Simulation summary

We ran LDA on AgAu<sub>3</sub> [Pmm2, no. 25] and found that its near-Fermi-level density of states (DOS, window half-width ≈ 0.2 eV) is 0.324 states/eV per atom and its mean Fermi speed is 10.94 10⁵ m/s.